{"compound": "cassiterite (SnO₂)", "system": "pair made of substitutional Zn on the Sn site and substitutional Nb on the Sn site (ZnSn–NbSn), charge +1, spin 1, about C1 symmetry, nucleus: Nb with 6 O at 1.83 to 2.10 Å, part of the defect, 4.89 Å from the atom with the most spin", "method": "DD-PBE0 on HSE06 geometries", "spin density integrated over the atom's Voronoi cell [electrons]": -0.002}
{"compound": "zinc-blende GaP", "space_group": "F-43m, No. 216", "system": "P antisite on the Ga site (PGa), charge +1, spin 1/2, about C3v symmetry, nucleus: P with 3 Ga at 2.34 to 2.35 Å and 1 P at 2.57 Å, with the most spin", "method": "DD-PBE0 on HSE06 geometries", "spin density integrated over the atom's Voronoi cell [electrons]": 0.364}
{"compound": "zircon-type HfSiO₄", "system": "pair made of a Si antisite on the Hf site and a Si antisite on the Hf site (SiHf–SiHf), charge +3, spin 3/2, about C1 symmetry, nucleus: Si with 4 O at 1.60 to 1.71 Å, part of the defect, 7.06 Å from the atom with the most spin", "method": "DD-PBE0 on HSE06 geometries", "spin density integrated over the atom's Voronoi cell [electrons]": 0.000}
{"compound": "ordered Hf₀.₅Zr₀.₅O₂", "space_group": "Pc, No. 7", "system": "pair made of substitutional Ti on the Hf site and substitutional N on the O site (TiHf–NO), polar orthorhombic phase, Hf and Zr in alternate (001) planes, charge 0, spin 1/2, on the O site with 2 Hf and 1 Zr at a mean 2.11 Å, about C1 symmetry, nucleus: Hf with 6 O at 2.03 to 2.27 Å and 1 N at 2.26 Å, 2.26 Å from the atom with the most spin", "method": "PBEsol on HSE06 geometries", "remark": "this charge is never the stable one", "spin density integrated over the atom's Voronoi cell [electrons]": -0.005}
{"compound": "monoclinic ZrO₂", "space_group": "P2₁/c, No. 14", "system": "pair made of an O monovacancy and substitutional Sc on the Zr site (VO–ScZr), charge 0, spin 1/2, on the O site with 3 Zr at a mean 2.09 Å, about C1 symmetry, nucleus: Zr with 6 O at 2.04 to 2.26 Å, with the most spin", "method": "DD-PBE0 on HSE06 geometries", "spin density integrated over the atom's Voronoi cell [electrons]": 0.312}
{"compound": "quartz (SiO₂)", "space_group": "P3₂21, No. 154", "system": "pair made of substitutional S on the O site and substitutional Hf on the Si site (SO–HfSi), charge +3, spin 1/2, about C1 symmetry, nucleus: S with 1 O at 1.58 Å and 1 Si at 2.34 Å, part of the defect and with the most spin", "method": "r2SCAN on HSE06 geometries", "spin density integrated over the atom's Voronoi cell [electrons]": 0.704}
{"compound": "A-type La₂O₃", "system": "pair made of substitutional Ge on the La site and substitutional F on the O site (GeLa–FO), charge -1, spin 1/2, on the O site with 4 La at a mean 2.39 Å, about C1 symmetry, nucleus: Ge with 2 O at 1.93 to 1.99 Å and 1 La at 3.24 Å, part of the defect and with the most spin", "method": "DD-PBE0 on HSE06 geometries", "remark": "this charge is never the stable one", "spin density integrated over the atom's Voronoi cell [electrons]": 0.492}
{"compound": "monoclinic HfO2", "space_group": "P21/c", "system": "Lu on Hf's site next to Ti on Hf's site, charge 0, spin 1/2, about C1 symmetry, nucleus: O with 1 Ti at 1.82 Å, 1 Hf at 2.19 Å and 1 Lu at 2.24 Å, 2.58 Å from the atom with the most spin", "method": "r2SCAN on HSE06 geometries", "spin density integrated over the atom's Voronoi cell [electrons]": 0.109}
{"compound": "bixbyite Y₂O₃", "system": "pair made of an O monovacancy and substitutional Hf on the Y site (VO–HfY), charge 0, spin 1/2, on the Y site with 6 O at a mean 2.28 Å, about C1 symmetry, nucleus: Hf with 5 O at 2.06 to 2.23 Å, part of the defect, 4.1 Å from the atom with the most spin", "method": "DD-PBE0 on HSE06 geometries", "spin density integrated over the atom's Voronoi cell [electrons]": 0.062}
{"compound": "Ge-I", "system": "H interstitial (Hᵢ), at the measured lattice, charge 0, spin 1/2, about D3d symmetry, nucleus: Ge with 1 H at 1.68 Å and 3 Ge at 2.41 to 2.42 Å, with the most spin, mean of 2 alike", "method": "HSE06 hybrid DFT", "remark": "this charge is never the stable one; probably depends on the cell's size", "spin density integrated over the atom's Voronoi cell [electrons]": 0.159, "atomic s spin population ρ_s (PAW sphere) [electrons]": 0.020, "p contribution to the site's PAW-sphere spin magnetisation [electrons]": 0.102, "d-orbital spin population in the atom's PAW sphere [electrons]": -0.001}
{"compound": "β-Si₃N₄", "space_group": "P6₃/m, No. 176", "system": "Rh interstitial (Rhᵢ), charge +1, spin 1, about S6 symmetry, nucleus: Si with 4 N at 1.72 to 1.76 Å, 3.47 Å from the atom with the most spin, mean of 6 alike", "method": "PBEsol on HSE06 geometries", "spin density integrated over the atom's Voronoi cell [electrons]": 0.003}
{"compound": "InGaZnO₄", "space_group": "P2/m, No. 10", "system": "substitutional Mn on the Ga site (MnGa), Ga and Zn ordered in rows, charge -1, spin 5/2, about Cs symmetry, nucleus: Mn with 5 O at 2.06 to 2.27 Å, part of the defect and with the most spin", "method": "PBEsol on HSE06 geometries", "spin density integrated over the atom's Voronoi cell [electrons]": 4.443}
{"compound": "rutile TiO₂", "space_group": "P4₂/mnm, No. 136", "system": "substitutional Ru on the Ti site (RuTi), charge +2, spin 1, about C2 symmetry, nucleus: Ti with 6 O at 1.83 to 2.12 Å, 3.04 Å from the atom with the most spin, mean of 2 alike", "method": "r2SCAN on HSE06 geometries", "spin density integrated over the atom's Voronoi cell [electrons]": 0.009}
{"compound": "sapphire (Al₂O₃)", "system": "substitutional Ir on the Al site (IrAl), charge +2, spin 1, about C1 symmetry, nucleus: Ir with 6 O at 1.87 to 1.98 Å, part of the defect and with the most spin", "method": "r2SCAN on HSE06 geometries", "spin density integrated over the atom's Voronoi cell [electrons]": 1.133}
{"compound": "wurtzite AlN", "space_group": "P6₃mc, No. 186", "system": "pair made of substitutional Zr on the Al site and substitutional Ga on the Al site (ZrAl–GaAl), charge 0, spin 1/2, about Cs symmetry, nucleus: N with 3 Al at 1.85 to 1.87 Å and 1 Zr at 2.14 Å, 2.14 Å from the atom with the most spin", "method": "r2SCAN on HSE06 geometries", "spin density integrated over the atom's Voronoi cell [electrons]": 0.052}
{"compound": "ZrSiO4", "space_group": "I41/amd", "system": "P on Si's site next to a vacancy of Zr, charge 0, spin 1/2, about C1 symmetry, nucleus: P with 4 O at 1.50 to 1.57 Å, part of the defect, 3.28 Å from the atom with the most spin", "method": "DD-PBE0 on HSE06 geometries", "remark": "this charge is never the stable one", "spin density integrated over the atom's Voronoi cell [electrons]": 0.000}
{"compound": "beta-Ga₂O₃", "space_group": "C2/m, No. 12", "system": "substitutional Rh on the Ga site (RhGa), charge +2, spin 1, on the Ga site with 6 O at a mean 2.00 Å, about Cs symmetry, nucleus: Rh with 6 O at 1.91 to 2.01 Å, part of the defect and with the most spin", "method": "PBEsol on HSE06 geometries", "spin density integrated over the atom's Voronoi cell [electrons]": 0.904}
{"compound": "4H-SiC", "system": "pair made of a C antisite on the Si site and substitutional B on the Si site (CSi–BSi), 4H polytype, charge 0, spin 1/2, on the quasi-cubic site of Si and the quasi-cubic site of Si, about C1 symmetry, nucleus: C with 1 C at 1.67 Å and 3 Si at 1.92 to 1.94 Å, 2.53 Å from the atom with the most spin", "method": "r2SCAN on HSE06 geometries", "spin density integrated over the atom's Voronoi cell [electrons]": 0.057}
{"compound": "bixbyite In₂O₃", "system": "pair made of a F interstitial and substitutional Mo on the In site (Fᵢ–Mo_In), charge 0, spin 1, on the In site with 6 O at a mean 2.19 Å, about C1 symmetry, nucleus: F with 1 Mo at 2.07 Å, 2 In at 2.23 to 2.31 Å and 2 O at 2.33 to 2.37 Å, part of the defect, 2.07 Å from the atom with the most spin", "method": "r2SCAN on HSE06 geometries", "spin density integrated over the atom's Voronoi cell [electrons]": 0.029}
{"compound": "zinc-blende Si₀.₅Ge₀.₅", "system": "pair made of substitutional Ga on the Si site and substitutional Ga on the Si site (GaSi–GaSi), an ordered alloy, charge -1, spin 1/2, about C2v symmetry, nucleus: Ge with 3 Si at 2.39 to 2.40 Å and 1 Ga at 2.45 Å, 3.92 Å from the atom with the most spin, mean of 2 alike", "method": "HSE06 hybrid DFT", "remark": "the cell is far too small for this state", "spin density integrated over the atom's Voronoi cell [electrons]": 0.057, "atomic s spin population ρ_s (PAW sphere) [electrons]": 0.003, "p contribution to the site's PAW-sphere spin magnetisation [electrons]": 0.034, "d-orbital spin population in the atom's PAW sphere [electrons]": 0.001}
{"compound": "Si2N2O", "space_group": "Cmc21", "system": "F on O's site next to P on Si's site, charge -1, spin 1/2, about C1 symmetry, nucleus: Si with 1 O at 1.62 Å, 3 N at 1.71 to 1.74 Å and 1 P at 2.49 Å, 2.49 Å from the atom with the most spin", "method": "DD-PBE0 on HSE06 geometries", "remark": "this charge is never the stable one", "spin density integrated over the atom's Voronoi cell [electrons]": 0.088}
{"compound": "ZB InP", "system": "pair made of a H interstitial and substitutional O on the P site (Hᵢ–O_P), charge +1, spin 1/2, about C3v symmetry, nucleus: P with 4 In at 2.55 to 2.59 Å, 4.11 Å from the atom with the most spin, mean of 6 alike", "method": "DD-PBE0 on HSE06 geometries", "remark": "this charge is never the stable one", "spin density integrated over the atom's Voronoi cell [electrons]": 0.010}
{"compound": "Si-I", "system": "pair made of a F interstitial and Te at a substitutional site (Fᵢ–Te_Si), charge 0, spin 1/2, about C3v symmetry, nucleus: Te with 4 Si at 2.61 to 2.90 Å, part of the defect, 2.61 Å from the atom with the most spin", "method": "r2SCAN on HSE06 geometries", "remark": "the cell is far too small for this state; sensitive to the k-mesh", "spin density integrated over the atom's Voronoi cell [electrons]": 0.029}
{"compound": "zinc-blende GaAs", "space_group": "F-43m", "system": "W on Ga's site, charge 0, spin 1/2, about D2d symmetry, nucleus: Ga with 4 As at 2.45 to 2.47 Å, 4.02 Å from the atom with the most spin, mean of 4 alike", "method": "r2SCAN on HSE06 geometries", "remark": "the ground state is unsure", "spin density integrated over the atom's Voronoi cell [electrons]": 0.025}
{"compound": "wurtzite GaN", "system": "Pt interstitial (Ptᵢ), charge +3, spin 1/2, about C1 symmetry, nucleus: Pt with 6 N at 2.05 to 2.40 Å and 4 Ga at 2.40 to 2.71 Å, part of the defect and with the most spin", "method": "HSE06 hybrid DFT", "remark": "this charge is never the stable one", "spin density integrated over the atom's Voronoi cell [electrons]": 0.470, "atomic s spin population ρ_s (PAW sphere) [electrons]": 0.009, "d-orbital spin population in the atom's PAW sphere [electrons]": 0.460}
{"compound": "C", "space_group": "Fd-3m, No. 227", "system": "pair made of S at a substitutional site and S at a substitutional site (SC–SC), charge +1, spin 1/2, about C2h symmetry, nucleus: C with 4 C at 1.52 to 1.55 Å, 3.91 Å from the atom with the most spin, mean of 4 alike", "method": "r2SCAN on HSE06 geometries", "spin density integrated over the atom's Voronoi cell [electrons]": 0.007}